Relaxed structures from a DFT study of O on S's site at the Zn core of the 30° Shockley partial in ZnS (F-43m)

They can include metastable forms and reference structures, such as a clean host or a free molecule. Learned potentials proposed many of the starting structures, and made any amorphous part.

The defect in the dipole's cell (OS287Zn288), relaxed in r2SCAN:
576
Lattice="20.4859 -18.6917 0.9476 19.2474 18.6917 -1.1336 0 0 15.2456" pbc="T T T"
Zn 12.667 9.681 -0.459
Zn 25.904 9.767 -0.528
S 12.682 12.039 -0.461
S 25.897 12.075 -0.489
S 21.558 5.832 -0.361
Zn 17.109 6.578 -0.361
Zn 23.737 6.633 -0.423
S 17.1 8.921 -0.398
S 23.717 8.953 -0.442
Zn 19.302 9.707 -0.394
S 19.313 12.043 -0.377
Zn 14.902 12.791 -0.39
Zn 21.518 12.843 -0.405
Zn 21.617 3.505 -0.273
S 21.545 15.173 -0.341
Zn 17.159 15.932 -0.305
S 24.035 -0.409 -0.068
Zn 19.614 0.386 -0.083
Zn 26.168 0.424 -0.114
Zn 12.993 0.332 -0.019
S 22.024 -3.501 0.098
Zn 24.217 -2.751 0.123
Zn 17.568 -2.725 0.096
S 26.568 -6.531 0.241
S 15.399 -3.513 0.17
Zn 28.733 -5.591 0.309
O 28.732 -3.473 0.267
S 13.269 -6.65 0.356
Zn 11.037 -2.727 0.391
Zn 30.692 -2.883 0.51
Zn 8.857 -5.834 0.553
S 35.416 -3.553 0.622
S 8.84 -3.539 0.638
Zn 4.512 -2.707 0.741
S 31.099 -0.471 0.774
S 4.578 -0.373 0.849
S 37.755 -0.417 0.753
Zn 35.587 0.375 0.796
Zn 2.417 0.41 0.912
Zn 9.136 0.312 0.963
S 35.74 2.704 0.98
Zn 4.834 3.521 1.094
Zn 31.467 3.602 1.109
S 9.325 2.681 1.222
S 31.447 5.894 1.18
Zn 29.233 0.65 1.287
S 29.248 2.883 1.347
Zn 7.122 6.604 1.254
S 11.558 5.771 1.416
Zn 27.022 6.69 1.355
S 27.014 8.991 1.367
Zn 24.812 12.87 1.428
Zn 11.572 3.379 1.466
S 24.859 5.847 1.48
Zn 13.765 6.546 1.497
Zn 20.434 6.606 1.543
S 13.774 8.907 1.454
S 20.414 8.937 1.512
Zn 15.983 9.68 1.505
Zn 22.609 9.735 1.47
S 16.003 12.027 1.516
S 22.61 12.06 1.494
Zn 18.214 12.813 1.532
S 16.122 2.708 1.612
S 22.742 2.714 1.641
Zn 18.305 3.485 1.639
Zn 24.894 3.531 1.556
S 18.244 5.822 1.553
S 18.247 15.153 1.592
Zn 20.466 15.958 1.574
S 27.353 -0.454 1.793
S 20.741 -0.4 1.837
Zn 16.318 0.374 1.825
Zn 22.904 0.39 1.817
Zn 27.689 -2.847 1.887
S 14.171 -0.408 1.891
S 23.082 -15.943 2.025
S 18.701 -3.504 2.009
S 25.43 -3.491 2.014
Zn 20.884 -2.731 1.992
Zn 18.703 -15.176 2.057
S 18.763 -12.845 2.127
S 25.376 -12.821 2.118
Zn 20.972 -12.053 2.101
S 20.992 -9.716 2.121
Zn 23.199 -8.943 2.128
S 16.561 -6.616 2.149
S 23.195 -6.598 2.094
Zn 18.749 -5.832 2.092
Zn 25.395 -5.841 2.131
Zn 14.265 -2.726 2.072
Zn 14.412 -12.04 2.209
S 14.394 -9.733 2.248
S 27.623 -9.719 2.194
Zn 16.588 -8.935 2.166
S 29.827 -6.547 2.196
Zn 29.825 -8.939 2.266
Zn 12.162 -5.864 2.27
S 12.129 -3.579 2.26
Zn 9.972 -8.93 2.391
S 9.956 -6.63 2.441
Zn 32.063 -5.871 2.385
S 32.031 -3.514 2.387
Zn 34.293 -2.778 2.506
S 5.577 -3.505 2.634
Zn 7.794 -2.692 2.565
S 7.834 -0.385 2.748
S 34.447 -0.431 2.68
Zn 32.305 0.396 2.703
Zn 38.869 0.389 2.666
S 1.307 -0.394 2.808
Zn 5.704 0.408 2.759
Zn 34.684 3.513 2.892
S 5.928 2.75 3
S 32.469 2.712 2.991
Zn 8.2 3.442 3.112
Zn 30.35 6.679 3.102
S 8.218 5.817 3.167
S 28.143 5.923 3.25
S 10.442 8.944 3.241
Zn 28.114 3.639 3.27
Zn 10.441 6.562 3.299
Zn 12.66 9.682 3.348
Zn 25.904 9.766 3.284
S 12.68 12.043 3.343
S 25.897 12.074 3.323
S 12.765 2.674 3.415
S 14.909 5.806 3.415
Zn 23.739 6.631 3.389
S 17.099 8.922 3.415
S 23.717 8.951 3.37
Zn 19.301 9.707 3.419
S 19.311 12.043 3.435
Zn 14.9 12.8 3.416
Zn 21.517 12.842 3.407
S 26.021 2.707 3.457
Zn 14.954 3.455 3.496
Zn 21.619 3.503 3.539
S 21.559 5.83 3.451
Zn 17.109 6.578 3.452
S 21.544 15.173 3.47
Zn 17.154 15.932 3.498
S 19.447 2.714 3.559
S 10.934 -0.536 3.702
S 17.454 -0.399 3.746
S 24.04 -0.415 3.735
Zn 19.617 0.385 3.73
Zn 26.18 0.391 3.679
Zn 12.994 0.332 3.794
Zn 21.994 -15.17 3.934
S 22.043 -3.501 3.899
Zn 24.248 -2.75 3.909
Zn 17.569 -2.726 3.908
S 19.775 -15.967 3.955
S 22.06 -12.83 4.003
Zn 17.68 -12.055 4.039
Zn 24.279 -12.058 4.024
S 24.303 -9.71 4.039
Zn 19.885 -8.942 4.027
S 19.87 -6.609 3.999
S 26.526 -6.594 4.05
Zn 22.066 -5.839 3.993
S 15.399 -3.513 3.982
S 28.748 -3.446 3.97
S 15.476 -12.857 4.104
S 17.685 -9.728 4.066
Zn 26.517 -8.954 4.096
Zn 15.444 -5.829 4.057
Zn 28.738 -5.828 4.117
Zn 13.29 -8.952 4.163
S 13.269 -6.65 4.168
Zn 11.037 -2.727 4.203
S 11.082 -9.712 4.282
Zn 30.982 -2.797 4.334
Zn 8.857 -5.834 4.365
S 35.406 -3.542 4.413
S 8.84 -3.539 4.45
Zn 4.512 -2.708 4.553
S 31.172 -0.414 4.612
S 37.752 -0.416 4.56
Zn 35.584 0.376 4.597
S 4.578 -0.374 4.659
Zn 2.417 0.407 4.723
Zn 9.136 0.311 4.774
S 35.737 2.705 4.787
Zn 4.832 3.514 4.906
Zn 31.469 3.597 4.914
S 9.324 2.681 5.032
S 31.448 5.891 4.99
Zn 29.256 0.625 5.126
Zn 7.119 6.591 5.067
S 29.255 2.868 5.16
S 11.555 5.773 5.224
Zn 27.023 6.689 5.168
S 27.015 8.99 5.179
Zn 24.811 12.87 5.24
Zn 11.571 3.381 5.276
S 24.862 5.839 5.288
Zn 13.762 6.548 5.307
S 13.769 8.91 5.262
S 20.413 8.937 5.324
Zn 15.978 9.683 5.314
Zn 22.609 9.734 5.281
S 15.998 12.032 5.324
S 22.609 12.059 5.306
Zn 18.211 12.816 5.342
S 16.123 2.709 5.424
Zn 24.901 3.521 5.361
S 18.244 5.822 5.365
Zn 20.434 6.605 5.355
S 18.243 15.155 5.4
Zn 20.463 15.957 5.384
S 22.748 2.708 5.451
Zn 18.306 3.485 5.452
S 20.75 -0.403 5.647
S 27.333 -0.396 5.642
Zn 16.32 0.375 5.638
Zn 22.914 0.384 5.63
S 14.173 -0.407 5.704
S 23.08 -15.947 5.836
S 18.708 -3.504 5.818
Zn 20.895 -2.735 5.796
Zn 18.701 -15.177 5.866
S 18.76 -12.846 5.938
S 25.372 -12.83 5.931
Zn 20.969 -12.056 5.912
S 20.986 -9.719 5.933
Zn 23.192 -8.947 5.941
S 23.189 -6.603 5.906
Zn 25.393 -5.852 5.944
Zn 18.75 -5.832 5.903
S 25.372 -3.496 5.853
Zn 27.577 -2.761 5.869
Zn 14.268 -2.725 5.885
Zn 14.412 -12.04 6.02
S 27.619 -9.736 6.008
Zn 16.588 -8.935 5.977
S 16.562 -6.615 5.96
S 29.842 -6.606 6.043
S 14.394 -9.733 6.059
Zn 29.832 -8.981 6.094
Zn 12.162 -5.864 6.081
S 12.131 -3.578 6.072
Zn 9.973 -8.93 6.203
Zn 32.068 -5.887 6.197
S 32.1 -3.524 6.25
S 9.957 -6.63 6.253
Zn 34.342 -2.777 6.338
S 5.575 -3.506 6.446
Zn 7.793 -2.692 6.377
S 34.477 -0.428 6.501
Zn 32.351 0.425 6.534
Zn 38.868 0.389 6.475
S 1.306 -0.394 6.619
S 7.833 -0.386 6.56
Zn 5.702 0.405 6.571
Zn 34.695 3.522 6.705
S 5.927 2.746 6.813
S 32.48 2.733 6.807
Zn 8.199 3.437 6.925
Zn 30.353 6.68 6.912
S 8.217 5.81 6.981
Zn 28.123 3.638 7.08
S 28.146 5.923 7.061
Zn 10.442 6.548 7.117
S 10.448 8.924 7.069
Zn 25.904 9.765 7.095
S 25.897 12.073 7.134
S 12.762 2.677 7.226
S 14.907 5.808 7.226
Zn 23.742 6.626 7.199
S 17.095 8.925 7.225
S 23.718 8.947 7.18
Zn 12.662 9.676 7.164
Zn 19.298 9.709 7.229
S 12.683 12.037 7.162
S 19.307 12.046 7.246
Zn 14.903 12.796 7.233
Zn 21.514 12.843 7.218
S 26.018 2.733 7.283
Zn 14.952 3.456 7.306
Zn 21.625 3.499 7.35
S 21.561 5.827 7.261
Zn 17.106 6.581 7.262
S 21.539 15.174 7.283
Zn 17.17 15.932 7.318
S 19.451 2.711 7.369
S 10.933 -0.536 7.512
Zn 19.625 0.382 7.542
Zn 26.169 0.428 7.53
S 17.46 -0.399 7.558
S 24.041 -0.41 7.56
Zn 12.993 0.334 7.604
Zn 21.993 -15.171 7.745
S 22.026 -3.503 7.722
Zn 17.578 -2.726 7.72
Zn 24.22 -2.747 7.748
S 19.773 -15.967 7.765
S 22.059 -12.832 7.815
Zn 24.278 -12.06 7.835
S 24.301 -9.712 7.85
Zn 19.883 -8.942 7.839
S 19.868 -6.61 7.812
Zn 22.064 -5.842 7.806
S 15.405 -3.512 7.793
S 15.479 -12.851 7.916
Zn 17.683 -12.052 7.851
S 17.684 -9.726 7.878
Zn 26.517 -8.959 7.905
S 26.524 -6.597 7.863
Zn 15.447 -5.828 7.869
Zn 28.732 -5.829 7.934
S 28.741 -3.442 7.855
Zn 13.292 -8.951 7.975
S 13.271 -6.649 7.979
Zn 11.037 -2.727 8.013
S 11.084 -9.712 8.093
Zn 8.857 -5.835 8.176
S 35.429 -3.547 8.245
Zn 30.982 -2.78 8.155
S 8.84 -3.539 8.261
Zn 4.508 -2.708 8.365
S 31.182 -0.403 8.419
S 37.766 -0.417 8.376
Zn 35.602 0.381 8.417
S 4.576 -0.375 8.472
Zn 2.414 0.407 8.535
Zn 9.136 0.311 8.587
S 35.742 2.709 8.601
Zn 4.831 3.514 8.717
Zn 31.472 3.604 8.732
S 9.324 2.681 8.846
S 31.45 5.896 8.803
Zn 29.264 0.627 8.949
Zn 7.119 6.592 8.879
S 29.259 2.87 8.973
S 11.555 5.774 9.046
Zn 27.025 6.688 8.979
S 27.016 8.989 8.99
Zn 11.571 3.381 9.091
S 24.862 5.845 9.105
Zn 13.762 6.547 9.121
S 13.769 8.909 9.08
S 20.413 8.937 9.132
Zn 15.978 9.683 9.129
Zn 22.609 9.734 9.089
S 15.997 12.032 9.143
S 22.609 12.059 9.115
Zn 24.811 12.87 9.05
S 16.122 2.709 9.233
Zn 24.9 3.528 9.189
S 18.243 5.822 9.173
Zn 20.434 6.605 9.163
Zn 18.21 12.815 9.157
S 18.241 15.155 9.226
Zn 20.461 15.957 9.201
S 22.749 2.71 9.268
Zn 18.306 3.485 9.259
Zn 16.319 0.375 9.445
S 14.172 -0.407 9.513
S 20.754 -0.402 9.465
S 27.343 -0.395 9.476
Zn 22.919 0.386 9.456
S 23.078 -15.947 9.648
S 18.712 -3.503 9.636
Zn 20.899 -2.733 9.625
Zn 18.706 -15.176 9.679
S 18.762 -12.844 9.75
S 25.372 -12.829 9.742
Zn 20.971 -12.054 9.724
S 20.987 -9.717 9.745
S 23.189 -6.602 9.718
Zn 18.752 -5.831 9.717
S 25.374 -3.494 9.682
Zn 14.267 -2.725 9.694
Zn 14.414 -12.038 9.833
S 27.619 -9.736 9.82
Zn 16.589 -8.933 9.79
Zn 23.193 -8.946 9.752
S 16.564 -6.614 9.772
Zn 25.394 -5.85 9.76
Zn 27.58 -2.761 9.763
S 14.396 -9.731 9.872
Zn 29.832 -8.981 9.911
S 29.841 -6.606 9.86
Zn 12.162 -5.864 9.892
S 12.13 -3.578 9.882
Zn 9.974 -8.931 10.014
Zn 32.067 -5.887 10.011
S 9.957 -6.631 10.064
S 32.1 -3.523 10.066
Zn 34.342 -2.776 10.156
Zn 7.793 -2.692 10.187
S 5.575 -3.505 10.256
S 34.481 -0.427 10.311
Zn 32.355 0.428 10.348
Zn 38.87 0.389 10.294
S 1.308 -0.394 10.435
S 7.832 -0.385 10.371
Zn 5.702 0.408 10.383
Zn 34.698 3.523 10.519
S 5.928 2.75 10.625
S 32.483 2.735 10.622
Zn 8.2 3.442 10.737
Zn 30.353 6.678 10.727
S 8.217 5.817 10.795
Zn 28.121 3.636 10.893
S 28.146 5.921 10.874
Zn 10.44 6.563 10.935
S 10.44 8.945 10.897
Zn 25.904 9.767 10.905
S 25.897 12.075 10.944
S 12.764 2.674 11.038
S 14.909 5.805 11.037
Zn 23.737 6.634 11.01
S 17.099 8.921 11.035
S 23.716 8.953 10.99
Zn 12.66 9.68 10.979
Zn 19.301 9.707 11.039
S 12.678 12.041 10.979
Zn 14.898 12.799 11.05
Zn 21.517 12.842 11.029
S 26.022 2.718 11.104
Zn 14.954 3.454 11.117
S 21.558 5.831 11.072
Zn 17.109 6.578 11.072
S 19.311 12.043 11.057
S 21.544 15.173 11.094
Zn 17.149 15.932 11.14
S 19.446 2.714 11.179
Zn 21.618 3.504 11.16
S 10.933 -0.536 11.323
S 17.454 -0.398 11.367
S 24.055 -0.41 11.385
Zn 12.993 0.332 11.415
Zn 19.617 0.386 11.35
Zn 26.194 0.406 11.377
S 22.052 -3.496 11.547
Zn 17.57 -2.725 11.53
S 19.774 -15.967 11.58
Zn 21.994 -15.169 11.558
S 22.061 -12.83 11.627
Zn 24.279 -12.057 11.647
S 19.874 -6.606 11.625
Zn 22.069 -5.835 11.619
S 15.4 -3.513 11.604
Zn 24.258 -2.745 11.593
S 15.481 -12.85 11.729
Zn 17.685 -12.05 11.663
S 17.688 -9.724 11.691
S 24.302 -9.709 11.661
Zn 26.516 -8.952 11.715
Zn 19.888 -8.938 11.652
S 26.525 -6.593 11.677
Zn 15.445 -5.829 11.68
Zn 13.291 -8.952 11.787
S 13.27 -6.65 11.791
Zn 28.737 -5.83 11.75
S 28.744 -3.449 11.752
Zn 11.037 -2.727 11.824
S 11.083 -9.713 11.906
Zn 8.857 -5.834 11.987
Zn 30.983 -2.787 11.967
S 8.84 -3.539 12.072
S 35.397 -3.544 12.08
Zn 4.511 -2.707 12.176
S 31.178 -0.407 12.219
S 37.757 -0.417 12.192
Zn 35.59 0.377 12.236
S 4.577 -0.373 12.284
Zn 2.417 0.41 12.348
Zn 9.136 0.312 12.397
S 35.74 2.706 12.417
Zn 4.833 3.521 12.53
Zn 31.471 3.593 12.551
S 31.449 5.888 12.617
S 9.325 2.681 12.657
Zn 7.121 6.604 12.692
Zn 29.259 0.618 12.773
S 29.256 2.862 12.785
Zn 27.022 6.692 12.787
S 27.014 8.992 12.8
Zn 11.572 3.379 12.901
S 11.558 5.772 12.853
S 24.858 5.851 12.913
Zn 13.765 6.546 12.931
S 13.774 8.907 12.889
S 20.414 8.937 12.944
Zn 15.983 9.679 12.939
Zn 22.609 9.736 12.902
S 22.61 12.06 12.927
Zn 24.812 12.871 12.862
S 16.122 2.708 13.045
Zn 24.891 3.537 12.99
S 18.244 5.822 12.985
Zn 20.434 6.606 12.975
S 16.003 12.027 12.95
Zn 18.214 12.813 12.967
S 18.247 15.153 13.031
Zn 20.465 15.958 13.009
S 22.741 2.715 13.075
Zn 18.305 3.485 13.072
S 27.382 -0.463 13.324
S 14.171 -0.408 13.325
S 20.742 -0.399 13.271
Zn 16.317 0.375 13.257
Zn 22.904 0.392 13.261
S 18.702 -3.504 13.443
Zn 20.885 -2.73 13.426
S 23.081 -15.943 13.46
Zn 18.704 -15.176 13.493
Zn 20.973 -12.052 13.537
S 23.198 -6.595 13.531
Zn 18.75 -5.831 13.527
S 25.45 -3.483 13.529
Zn 14.265 -2.726 13.506
S 18.764 -12.844 13.562
S 25.375 -12.821 13.554
Zn 14.412 -12.041 13.645
S 20.993 -9.714 13.557
S 27.621 -9.719 13.633
Zn 16.588 -8.935 13.601
Zn 23.2 -8.94 13.565
S 16.562 -6.615 13.583
Zn 25.397 -5.834 13.576
S 14.395 -9.734 13.683
Zn 29.822 -8.939 13.739
S 29.819 -6.546 13.707
Zn 12.162 -5.864 13.704
S 12.129 -3.578 13.693
Zn 9.973 -8.93 13.825
Zn 32.06 -5.883 13.823
Zn 27.726 -2.874 13.792
S 9.957 -6.63 13.875
S 32.014 -3.522 13.921
Zn 34.285 -2.778 13.992
Zn 7.794 -2.691 13.999
S 5.577 -3.505 14.068
S 34.458 -0.432 14.128
Zn 38.87 0.391 14.104
S 1.308 -0.393 14.245
S 7.833 -0.385 14.182
Zn 5.703 0.409 14.194
Zn 32.319 0.394 14.176
Zn 34.686 3.513 14.332
S 32.472 2.71 14.441
S 5.929 2.751 14.435
Zn 8.2 3.443 14.547
Zn 30.351 6.68 14.535
S 8.219 5.818 14.603
Zn 28.115 3.643 14.694
S 28.143 5.926 14.682
Zn 10.443 6.558 14.74
S 10.45 8.937 14.691
S 12.764 2.674 14.849
S 14.91 5.805 14.849
S 26.013 2.731 14.899
Zn 14.954 3.454 14.93
S 19.445 2.714 14.992
S 10.933 -0.536 15.135
S 17.452 -0.399 15.179
S 19.778 -15.964 15.391
Zn 21.998 -15.163 15.369
S 22.069 -12.821 15.438
S 19.869 -6.609 15.435
Zn 22.064 -5.838 15.428
S 15.477 -12.857 15.54
Zn 17.681 -12.055 15.474
Zn 24.288 -12.039 15.458
S 17.685 -9.728 15.501
S 24.324 -9.686 15.473
Zn 19.885 -8.941 15.462
Zn 26.542 -8.91 15.529
Zn 15.444 -5.829 15.491
Zn 13.291 -8.951 15.598
S 11.082 -9.711 15.716
